Computed values

Formula, Space group, System, Functional, Remark, Result
Cu2GeSSe2, Imm2, "(010) surface, 11.5 Å film", BLYP, -, D(E) averaged from about 0.2 eV below to about 0.2 eV above EF 0.193 states/eV per atom
trigonal BaLa₂Co(101̄0) slab, "P3̄m1, trigonal", slab thickness = 10.5 Å, AM05, -, D(E) averaged from about 0.2 eV below to about 0.2 eV above EF 1.004 states/eV per atom
Co4NiCu, P3m1, -, vdW-DF, -, D(E) averaged from about 0.2 eV below to about 0.2 eV above EF 0.989 states/eV per atom; spin polarization near the Fermi level -68.61 %; largest atomic spin magnetic moment 1.610 μB
monoclinic Ru₂CoNiGe₄(010) slab, "Cm, monoclinic", slab thickness = 5.6 Å, r²SCAN, -, D(E) averaged from about 0.2 eV below to about 0.2 eV above EF 0.573 states/eV per atom
tetragonal ZrCo₄Ge₆(001) slab, "I4̄2m, tetragonal", slab thickness = 12.8 Å, r2SCAN+rVV10, -, D(E) averaged from about 0.2 eV below to about 0.2 eV above EF 0.413 states/eV per atom
Co5Ni2, C2/m, -, AM05, -, D(E) averaged from about 0.2 eV below to about 0.2 eV above EF 1.053 states/eV per atom; spin polarization near the Fermi level -70.68 %; largest atomic spin magnetic moment 1.616 μB
Ta3Nb3Pt2, R32, -, HSE03, -, D(E) averaged from about 0.2 eV below to about 0.2 eV above EF 0.905 states/eV per atom
TaRh₂Al, -, "(110)-cut slab, thickness ≈ 10 Å, In substituted for the outermost Al", PBEsol, doubtful, D(E) averaged from about 0.2 eV below to about 0.2 eV above EF 0.707 states/eV per atom
CaLaPd4Ge2, P-6m2, -, r²SCAN, -, D(E) averaged from about 0.2 eV below to about 0.2 eV above EF 0.544 states/eV per atom
Ta₄Rh, -, "(110)-cut slab, ~10 Å thick ({310} of the parent cubic lattice)", TASK, -, D(E) averaged from about 0.2 eV below to about 0.2 eV above EF 1.011 states/eV per atom
hexagonal Ta₄SnC₂P(112̄0) slab, "P6̄m2, hexagonal", slab thickness = 4.9 Å, PBEsol, -, D(E) averaged from about 0.2 eV below to about 0.2 eV above EF 0.568 states/eV per atom
HfAgCuIn, -, "(110)-cut slab, thickness t ≈ 14 Å", LDA, -, D(E) averaged from about 0.2 eV below to about 0.2 eV above EF 0.444 states/eV per atom
orthorhombic ScHfAg(110) slab, "Pnma, orthorhombic", slab thickness = 8.5 Å, WC, -, D(E) averaged from about 0.2 eV below to about 0.2 eV above EF 1.009 states/eV per atom
orthorhombic plutonium(110) slab, "Fddd, orthorhombic", slab thickness = 10.3 Å, PBEsol, -, D(E) averaged from about 0.2 eV below to about 0.2 eV above EF 2.447 states/eV per atom
Mn3Cu4Ge2, -, "(10-10) film, about 12 Å thick (on the ordered crystal's own axes), with Au for the outermost Cu", r²SCAN, -, D(E) averaged from about 0.2 eV below to about 0.2 eV above EF 0.395 states/eV per atom; spin polarization near the Fermi level -23.56 %; largest atomic spin magnetic moment 3.866 μB
tetragonal Sc₂TiZn₃, "P4/mmm, tetragonal", -, PBEsol, -, D(E) averaged from about 0.2 eV below to about 0.2 eV above EF 0.968 states/eV per atom; VRH shear modulus G 48.96 GPa; Young's modulus (Voigt–Reuss–Hill average) 125.4 GPa; single-crystal elastic constant C11 123.9 GPa; single-crystal elastic constant C12 82.15 GPa; single-crystal elastic constant C13 79.22 GPa
monoclinic Hf₂Se₃Te, "Pm, monoclinic", -, rVV10, -, D(E) averaged from about 0.2 eV below to about 0.2 eV above EF 0.078 states/eV per atom
tetragonal In₄SbTe₃(100) slab, "I4/mmm, tetragonal", slab thickness = 6.1 Å, PBEsol, -, D(E) averaged from about 0.2 eV below to about 0.2 eV above EF 0.283 states/eV per atom
monoclinic La₃Ni₇Cu₂(100) slab, "C2/m, monoclinic", slab thickness = 12.3 Å, r2SCAN+rVV10, -, D(E) averaged from about 0.2 eV below to about 0.2 eV above EF 0.634 states/eV per atom
Sr3In4Ge2, C2/m, -, WC, -, D(E) averaged from about 0.2 eV below to about 0.2 eV above EF 0.262 states/eV per atom
Y2SnC, P63/mmc, "(11-20) surface, 7.2 Å film", r²SCAN, doubtful, D(E) averaged from about 0.2 eV below to about 0.2 eV above EF 0.456 states/eV per atom
hexagonal Os₂B₃, "P6₃/mmc, hexagonal", -, LDA, -, D(E) averaged from about 0.2 eV below to about 0.2 eV above EF 0.162 states/eV per atom
trigonal MgYNi₂Si₂(101̄0) slab, "P3̄m1, trigonal", slab thickness = 17.4 Å, HSE06, -, D(E) averaged from about 0.2 eV below to about 0.2 eV above EF 0.394 states/eV per atom
BaCaZn2Ge2, P-3m1, "(11-20) surface, 8.7 Å film", SOGGA, -, D(E) averaged from about 0.2 eV below to about 0.2 eV above EF 0.173 states/eV per atom
tetragonal Pd₅Cu₄(101) slab, "I4/mmm, tetragonal", slab thickness = 6.7 Å, SOGGA, -, D(E) averaged from about 0.2 eV below to about 0.2 eV above EF 1.023 states/eV per atom
orthorhombic Au₈Ag₃In₂(110) slab, "Cmmm, orthorhombic", slab thickness = 7.0 Å, AM05, -, D(E) averaged from about 0.2 eV below to about 0.2 eV above EF 0.346 states/eV per atom
LaIrPdGa2, P4/nmm, "(100) surface, 6.4 Å film", MS0, doubtful, D(E) averaged from about 0.2 eV below to about 0.2 eV above EF 0.543 states/eV per atom
monoclinic La₃In₂Ga₂(010) slab, "C2/m, monoclinic", slab thickness = 10.4 Å, BLYP, -, D(E) averaged from about 0.2 eV below to about 0.2 eV above EF 1.008 states/eV per atom
hexagonal Sc₃Ru₂IrAl₃(101̄0) slab, "P6̄2m, hexagonal", slab thickness = 11.7 Å, rev-vdW-DF2, -, D(E) averaged from about 0.2 eV below to about 0.2 eV above EF 0.454 states/eV per atom
tetragonal Co₂ZnGe, "P4/mmm, tetragonal", -, v2-sregTM, -, D(E) averaged from about 0.2 eV below to about 0.2 eV above EF 0.591 states/eV per atom; Fermi-surface average of vF 2.474 10⁵ m/s
tetragonal TiRu₄Ge₃(100) slab, "I4/mmm, tetragonal", slab thickness = 6.4 Å, HSE06, -, D(E) averaged from about 0.2 eV below to about 0.2 eV above EF 0.429 states/eV per atom
tetragonal Ag₅Cu₄(101) slab, "I4/mmm, tetragonal", slab thickness = 11.3 Å, r²SCAN, -, D(E) averaged from about 0.2 eV below to about 0.2 eV above EF 0.290 states/eV per atom